Simulation summary

With DFT (r2SCAN), we obtain for Pd₁₃S₂ (P-1, #2) a ρλ product along the least favorable axis of 22.8 ×10⁻¹⁶ Ω m².
With DFT (r2SCAN), we obtain for Au₂Ga₃Al (P-4m2, #115) a ρλ product along the least favorable axis of 11.9 ×10⁻¹⁶ Ω m².